r2SCAN run on AmO in Fm-3m finished: formation enthalpy = -2.79 eV atom⁻¹
Our DFT code (PBE) run on Os3Sn/Os(0001) (ε = +1%, T = 25 °C, p = 1000 Pa) (remark: counted from water less hydrogen) finished: O adsorbate energy = -0.01 eV
r2SCAN run on monoclinic tin(IV) chloride in P21/c, monoclinic finished: electronic dielectric permittivity εel (r2SCAN meta-GGA) = 3.58
VASP (PBEsol with hybrid band edges) run on diamond (C) with 10^19.6 cm⁻³ of boron incorporated during growth at 1700 °C (remark: in holes, at the solubility limit) finished: common logarithm of the doping limit per cubic centimetre = 17.76
r2SCAN run on orthorhombic Al4 La1 Sr1 in Imm2, orthorhombic finished: volume = 24.6 Å³/atom
r2SCAN run on tetragonal Dy1 Ni1 Sb2 in P4/nmm, tetragonal finished: volume = 22.0 Å³/atom
PBE run on PaO2F in P-3m1, (0001) surface finished: surface energy γ = 0.40 J/m2
an optimally tuned hybrid (PBE-based, with a spin-orbit correction) run on chalcopyrite CuBSe2 finished: computed Eg^dir − Eg (optimally tuned hybrid) = 0.00 eV
r2SCAN run on monoclinic Bi1 Ga1 O6 Sr2 in P21/c, monoclinic finished: net magnetization = 0.00 Bohr magnetons per atom
r²SCAN+rVV10 run on tetragonal As1 Au1 Th1 in P4/nmm, tetragonal finished: net magnetization = 0.00 Bohr magnetons per atom
HSE06 run on orthorhombic thallium oxychloride in Pmmn, orthorhombic finished: computed lowest direct bandgap = 2.20 eV
r2SCAN run on tetragonal Ba1 Ge2 Mg2 in I4/mmm, tetragonal, (001) surface finished: surface energy γ = 0.72 J/m2
r2SCAN run on monoclinic neodymium magnesium titanate in P21/m, monoclinic, (12-1) surface (remark: 4f levels left out) finished: ionization energy = 5.90 eV
Our DFT code (PBEsol) run on MgO: MgO with 1 C, 1 O and 3 H added, and 1 Mg removed, in charge state +1, structure 0568ec finished: energy relative to the starting structure = 2.62 eV
HSE06 run on Na2(NO2)(NO3) in C2 finished: computed VBM–CBM gap = 4.69 eV
HSE06 run on threefold-coordinated F next to Ti in HfO2 at Δμ(O) = −4.5 eV finished: thermal trap depth of the first electron = 2.44 eV, structural relaxation energy associated with the first electron = 1.02 eV, EB = 0.0702 eV
PET-MAD corrected by r²SCAN, by classical dynamics run on TlCdHfF7 in Cmcm finished: activation energy for F diffusion in the perfect crystal from MD with a DFT-corrected potential = 0.57 eV
r²SCAN+rVV10 run on monoclinic Al1 As1 Ga2 Se3 in Cm, monoclinic finished: computed VBM–CBM gap = 0.86 eV
Quantum ESPRESSO (PBE) run on hexagonal (2H) Ga3InN4 of thickness 10 µm and dopant concentration 2·10¹⁶ cm⁻³ finished: breakdown voltage (BV) = 211 V, peak breakdown field = 1.22 MV/cm, log10 of the tunneling current density at breakdown = 4.06 A/cm², field at which an electron creates 10⁴ electron–hole pairs per centimetre travelled = 0.559 MV/cm
PBEsol run on NbC/AlN/GaN heterostructure with a 14-monolayer AlN barrier under −2% strain (remark: planes in order from the GaN) finished: areal carrier density = 19.4 10¹²/cm², averaged barrier height φ_avg = 1.89 eV, minimum rumpling of a nitride plane = 0.59 angstrom, depth of the two-dimensional electron gas = 11.9 angstrom, subband spacing = 0.323 eV
HSE06, with the vacuum from r²SCAN+rVV10 run on rhombohedral Ag3 Bi2 Na3 in R-3m, rhombohedral, (0001) surface finished: HSE06 depth of the valence band maximum below the vacuum level = 3.66 eV, electron affinity χ calculated with HSE06 = 3.19 eV
HSE06 momentum matrix elements and transition energies run on Mg–P complex in Ga35In1N36 finished: Cn,rad = 0.838 10⁻¹³ cm³/s
r²SCAN+rVV10 run on orthorhombic Na1 Nb1 O7 Se2 in Cmc21, orthorhombic finished: computed VBM–CBM gap = 3.17 eV
r²SCAN+D4 run on cubic ordered ZnTe0.75Se0.25 in P-43m, cubic finished: D_calc = 5.61 g/cm³, decomposition energy (negative if stable) = 18 meV per atom